DFT results

crystal & case & theory & remark & E(+1/0) − E_V in terms of the 4H-SiC valence band edge [eV] \\
\hline
substitutional aluminum on the silicon site in the vicinity of the polar-face 4H-SiC/SiO2 interface & 1.3 Å into the amorphous SiO2 from interface 2, the C face, (000-1), of 4H-SiC against SiO2, at a site bonded to 1 C + 3 O & r²SCAN & one site in one model; one charge is only metastable; the same calculation in HSE06 missed its lab check & -0.46 \\